1. t-ZrO₂:Er (P42/nmc) with 6.25% Er on the cation sublattice and 1.56% charge-compensating V_O on the O sublattice, Zr₃₀Er₂O₆₃ SQS supercell, one configuration, matched to the polar phase's (001) plane at -2% biaxial strain, own lowest-energy orientation: r2SCAN meta-GGA (remark: the same calculation in r2SCAN+rVV10 missed its lab check) mean static k value at fixed strain 37.5, strain-clamped static relative permittivity normal to the film, fourfold axis perpendicular to the film normal 48.9, smallest principal component of the clamped static dielectric tensor 20.5, intermediate principal value of the clamped static dielectric tensor 42.1, maximum principal value of the clamped static dielectric tensor (constant strain) 49.9